Calculated properties

r²SCAN predicts that Ti2MnGe2 [P4/mbm] has an abs(CQ) for Mn of 2.57 MHz, a Mn NQR frequency ν_NQR (highest line) of 0.772 MHz, a principal component of the electric field gradient at the germanium site of 6.67 ×10²¹ V/m², a η of the EFG at Ge of 0.73, an abs(CQ) for Ge of 31.6 MHz and a Ge NQR frequency ν_NQR (highest line) of 5.04 MHz.